DFT results

PET-OMat-S (machine-learned potential) gives AlRu6 (space group R-3) a formation energy of 0.22 eV per atom.